Computed values

compound; space group; system; functional; cell volume per atom [Å3/atom]
Ti₂AgAu₅; Cmmm, #65; -; DFT-PBEsol; 16.5
Ru2AgNi; P4mm; -; MS1; 13.6
HgZn₈; I4/mmm, #139; -; r2SCAN+SOC; 15.3
LaAu₄Zn; F-43m, #216; -; N12; 20.3
W₂Ru₂CN; Pm, #6; -; DFT (LDA); 11.3
V₃Re; P4/mmm, #123; -; PET-OMat-S (machine-learned potential); 13.7
PbSn₂ZnS₄; Cm, #8; (100) in-plane biaxial strain of -1.5%; PET-MAD-S 1.6 (machine-learned potential); 25.4
TiV5W2; I4/mmm; -; r2SCAN+SOC; 14.3